- NH$_2$- and NH-covered beta-phase Si$_3$N$_4$(0001) (6.0 and 6.0 per nm², respectively), surface N atom (bonded to H and Si, and to Si of the adsorbate; donating an H bond to N; level with the adsorbate-free surface's top heavy atom) beside the adsorbed product of the step N-H* + SiH2(NHtBu)2 → N-SiH2(NHtBu)* + tBuNH2, adsorption density 0.67 nm⁻²: r2SCAN on r2SCAN+rVV10 geometries (remark: the product may have lower forms) Bader charge of N (ground state) -2.03 e, Bader charge of N (with the core hole, counting its charge) -1.60 e